Crystal & Symmetry & Functional & Remark & Energy of formation [eV/atom] \\
\hline
ZrVAs$_2$ & P6$_3$mc, No. 186 & TM & not the ground state; doubtful: it includes the strain energy of another functional's geometry & -0.79 \\
Cs$_2$Bi$_2$O$_5$ & P1, No. 1 & WC & - & -1.27 \\